- Co5Pt3Pd2 (P2/m), spins alternating (010) planes: GGA-PBEsol average DOS within approximately ±0.4 eV of the Fermi level 1.626 states/eV per atom, highest spin moment of any atom 1.699 μ_B